Crystal	Case	Functional	Remark	Minimum F-Al distance between adsorbate F and surface Al [Å]
atomic F adsorbed on fluorinated α-Al2O3(1-102), with 8.2 terminal F and 8.2 bridging F per nm²	coverage of 0.82 nm⁻²	r²SCAN+rVV10	the gap nearly closes, so it's sensitive to the cell and method; the clean slab may have lower forms; the surface is metastable, as it has a lower form; a bond of the surface opens	1.63
atomic F/NiAl(110), clean surface	coverage of 1.08 nm⁻²	RPBE	-	1.71